r2SCAN+rVV10 predicts that NH3 on the SrO-terminated, hydroxylated tetragonal SrTiO3(001) surface (3.3 nm⁻² OH bridging two Sr atoms, 3.3 nm⁻² lattice OH) (0.83 intact molecules per nm²) (remark: the real surface's reconstruction is left out; the surface is metastable, as it has a lower form) has a min. d(N–Sr), adsorbate N to surface Sr of 2.75 angstrom, a shortest N-H···O hydrogen bond length, from adsorbate H to acceptor O of 2.08 angstrom and a largest change in nitrogen-hydrogen bond length on adsorption of 0.015 angstrom.